RaCO₃ (R3m) by DFT (r2SCAN) => static dielectric constant 7.7
CaNbB4 (P6/mmm) by DFT (r2SCAN) => phonon-limited resistivity at 300 K along the best direction in r2SCAN 18.44 μΩ cm, ratio of the highest to the lowest resistivity by direction in r2SCAN 5.49, phonon-limited resistivity at 77 K by Ziman's formula in r2SCAN 1.45 μΩ cm, rise of the phonon-limited resistivity with temperature at 300 K in r2SCAN 0.496 % per K, Drude lifetime of the electrons at 300 K in r2SCAN 8.7 fs, plasma energy in r2SCAN 4.71 eV